Within revPBE, the (11-20) surface of CdZnSe$_{2}$ (R3m) (8.1 Å slab) (remark: doubtful: it includes the strain energy of another functional's geometry) is found to have a surface energy of 0.19 J/m2.

Within HSE06+D3(BJ), the (100) surface of Cd$_{4}$ZnS$_{3}$Se$_{2}$ (Imm2) (4.1 Å slab) is found to have a theoretical smallest direct gap of 3.126 eV.

A freestanding sheet of LiOH was studied in HSE06@PBE, where its ionization potential equals 6.58 eV.

Within PET-OMAD-S (machine-learned potential), the (100) surface of In$_{2}$AlNSb$_{2}$ (I-4m2) (8.2 Å slab) is found to have a surface energy of 0.43 J/m2.